{"compound": "clean (110) facet of NiAl", "system": "ordered monolayer of the phosphonic acid C6H7O3P (R-PO(OH)2 → RPO3* + H2, R = phenyl)", "method": "optB88-vdW on rev-vdW-DF2 geometries", "remark": "this kind of calculation missed its lab check; at one density or more, the molecules pull a cation off the surface, and may etch it", "packing density with the lower energy per molecule (3.46 vs. 4.33) [molecules/nm²]": 3.46}
{"compound": "clean β-Ga₂O₃ (010) surface", "system": "ordered monolayer of the carboxylic acid C19H38O2 (R-COOH → RCOO* + H*, R = octadecyl, H* on a surface anion)", "method": "rev-vdW-DF2", "remark": "this kind of calculation missed its lab check", "optimal packing density among 1.46, 2.91 and 4.37 (lowest energy per molecule) [molecules/nm²]": 1.46}